Computed values

We ran r²SCAN+rVV10 on Ba2HfMnO6 [Fm-3m] (remark: not the ground state) and found that its magnetic moment is 0.30 μB per atom.
We ran LDA+U on Ni2SiO4 [Fd-3m] (+3% biaxial strain in the (111) plane, other dimensions held) and found that its magnetic moment is 0.57 μB per atom.
We ran AM05 on Mn3FeAl4 [P4/mmm] and found that its magnetic moment is 0.76 μB per atom.
We ran optPBE-vdW on Cu$_2$Rh [Fd$\bar{3}$m, #227] and found that its magnetic moment is 0.18 μB per atom.